- In3TeSeS [P3m1, no. 156]: r²SCAN (remark: doubtful) density of states within about 0.2 eV of the Fermi level 0.346 states/eV per atom
- CaF2-type cobalt disilicide, -3% uniaxial strain along [111], other dimensions held: LAK density of states within about 0.2 eV of the Fermi level 0.319 states/eV per atom, mean Fermi velocity 7.803 10⁵ m/s, energy relative to the unstrained cell 12.45 meV/atom, uniaxial stress, positive in tension -10.48 GPa
- BaPd2Cu3 [P6/mmm, no. 191]: PBEsol density of states within about 0.2 eV of the Fermi level 0.301 states/eV per atom, shear modulus (Hill average) 41.31 GPa, Young's modulus (Hill average) 109.2 GPa, elastic constant C11 134.3 GPa, elastic constant C12 70.24 GPa, elastic constant C13 83.28 GPa
- ordered C2Ge1.5Si1.5 [Imm2, no. 44]: r2SCAN+rVV10 density of states within about 0.2 eV of the Fermi level 0.095 states/eV per atom
- InBSb2 [P-4m2, no. 115]: r²SCAN density of states within about 0.2 eV of the Fermi level 0.076 states/eV per atom
- SnGe [R-3m], at 2 GPa: rSCAN density of states within about 0.2 eV of the Fermi level 0.131 states/eV per atom
- Ti3V [Cmcm, no. 63]: HSE06 density of states within about 0.2 eV of the Fermi level 0.695 states/eV per atom
- Lu2Zr2Ag [I4/mmm]: PBEsol density of states within about 0.2 eV of the Fermi level 1.160 states/eV per atom, shear modulus (Hill average) 35.13 GPa, Young's modulus (Hill average) 92.05 GPa, elastic constant C11 135.2 GPa, elastic constant C12 38.75 GPa, elastic constant C13 66.97 GPa
- LaHf3 [P-6m2]: HSE06 density of states within about 0.2 eV of the Fermi level 0.804 states/eV per atom, mean Fermi velocity 3.276 10⁵ m/s
- PtAg3 [Pm-3m, no. 221], +2% uniaxial strain along [001], other dimensions held: HSE06 density of states within about 0.2 eV of the Fermi level 0.248 states/eV per atom, mean Fermi velocity 11.23 10⁵ m/s, energy relative to the unstrained cell 2.866 meV/atom, uniaxial stress, positive in tension 2.808 GPa
- ScTa3Ag4 [I4mm, no. 107]: AM05 density of states within about 0.2 eV of the Fermi level 0.617 states/eV per atom
- NbGe2 (niobium digermanide) [Fddd, no. 70]: r²SCAN density of states within about 0.2 eV of the Fermi level 0.339 states/eV per atom, Drude plasma energy (mean over directions) 3.650 eV, resistivity times mean free path, ρλ (mean over directions) 20.43 10⁻¹⁶ Ω m²
- LaGd2In [P4/mmm, no. 123]: r²SCAN (remark: not the ground state) density of states within about 0.2 eV of the Fermi level 0.870 states/eV per atom, mean Fermi velocity 3.177 10⁵ m/s, spin polarisation near the Fermi level 4.81 %, largest spin moment on one atom 7.336 μB
- Ru2Si [Fm-3m, no. 225]: HSE06 density of states within about 0.2 eV of the Fermi level 0.799 states/eV per atom, mean Fermi velocity 6.537 10⁵ m/s
- ZrNiAuAl [P-6m2, no. 187]: OFR2 density of states within about 0.2 eV of the Fermi level 0.479 states/eV per atom
- AlLaPt [P4/nmm, no. 129]: MS-PBEl density of states within about 0.2 eV of the Fermi level 0.584 states/eV per atom
- SrZn5 [P6/mmm, no. 191]: AM05 (remark: doubtful) density of states within about 0.2 eV of the Fermi level 0.347 states/eV per atom
- Ta2Hf5 [I4/mmm, no. 139]: PBEsol density of states within about 0.2 eV of the Fermi level 1.443 states/eV per atom
- PtNiGeSi [Pmm2, no. 25], at 7.5 GPa: SOGGA density of states within about 0.2 eV of the Fermi level 0.242 states/eV per atom, mean Fermi velocity 6.343 10⁵ m/s
- 211 MAX phase vanadium aluminum carbide, -2% uniaxial strain along [11-20]: HSE06 density of states within about 0.2 eV of the Fermi level 0.411 states/eV per atom, energy relative to the unstrained cell 4.419 meV/atom, uniaxial stress, positive in tension -6.060 GPa
- Fe5Al4Si [P4/mmm, no. 123], +3% biaxial strain in the (110) plane: HSE06 (remark: doubtful: the cell isn't fully relaxed) density of states within about 0.2 eV of the Fermi level 0.247 states/eV per atom, spin polarisation near the Fermi level -28.65 %, largest spin moment on one atom 2.804 μB, energy relative to the unstrained cell 55.45 meV/atom, mean in-plane stress, positive in tension 4.799 GPa
- Cu2SiSe3 [Imm2, no. 44]: PBEsol density of states within about 0.2 eV of the Fermi level 0.106 states/eV per atom
- ZrIrCoAl [F-43m], +1.2% biaxial strain in the (001) plane: r²SCAN density of states within about 0.2 eV of the Fermi level 0.266 states/eV per atom, mean Fermi velocity 4.793 10⁵ m/s, spin polarisation near the Fermi level 99.80 %, largest spin moment on one atom 1.336 μB, energy relative to the unstrained cell 3.724 meV/atom, mean in-plane stress, positive in tension 3.187 GPa
- V2MoCr [Fm-3m]: r²SCAN density of states within about 0.2 eV of the Fermi level 0.843 states/eV per atom, mean Fermi velocity 5.143 10⁵ m/s